Calculated properties

- IrPt2Ni (Pmmm, #47): PBEsol V/N 14 A^3/atom
- BaPbCdO2Cl2 (Cm, #8): SCAN+rVV10 formation energy -2.0 eV per atom